Computed values

Neutral bismuth on the antimony site (Bi_Sb) (site 1 of 2) in Bi₂Sb₂Se₃Te₃ (space group #8) (periodic cell with 30 atoms) was studied in PBE+D3(BJ), where its average nearest-neighbor outward relaxation at the defect site equals 0.050 Å and its maximum displacement of a host atom from its unrelaxed position equals 0.073 Å.